Computed values

We ran LDA on ZrTiSe2Te2 (No. 10) (biaxial ε_∥ = -0.8%, (001) plane) and found that its calculated band gap is 0.0 eV.